Within full matrix elements in PBEsol, on HSE06's bands, ZnAl2GeSb4 (I-42m) (carriers: both) is found to have a μe from full e–ph matrix elements of 1100 cm² V⁻¹ s⁻¹ and a mobility of holes computed using the full matrix elements of 800 cm² V⁻¹ s⁻¹. ordered Ga₀.₅Al₀.₅Sb (I4̄2d) (carriers: electrons) was studied in full matrix elements in PBEsol, on HSE06's bands, where its μe from full e–ph matrix elements equals 1400 cm² V⁻¹ s⁻¹.